DFT results

Calculations on monoclinic BiAt (#12) with r2SCAN+rVV10 yield an average Bader charge of Bi of 0.35 e and an average Bader charge of At of -0.35 e.

With r²SCAN, we obtain for orthorhombic Ho3ReB7 (#63) an average Bader charge of Ho of 1.57 e, an average Bader charge of Re of 0.31 e and an average Bader charge of B of -0.72 e.